First-principles data

Q: What does DFT-PBEsol give for the band of the O-H stretch of OH bonded to Si (one mode per cell) at the reacting site before the step O-SiMe3* + BCl3 → O-BCl2* + SiMe3Cl (earlier: SiMe3(NMe2) binds at O-H and loses NMe2 as HNMe2) on α-cristobalite SiO2(101) with 4.9 single silanols per nm² (1.6 nm² cell) (remark: such values missed their lab check in r2SCAN+rVV10)?
A: The harmonic wavenumber is 3652 cm-1.